DFT results

Crystal & Space group & System & Method & Result \\
\hline
tetragonal Ca$_{5}$Ga & No. 123 & - & r²SCAN+D4 & calculated band gap E$_{g}$ 0.00 eV \\
tetragonal LuAu$_{4}$ (1 1 0) surface & No. 87 & t$_{film}$ = 14.1 Å & BEEF-vdW & density of states within about 0.2 eV of the Fermi energy 0.358 states/eV per atom \\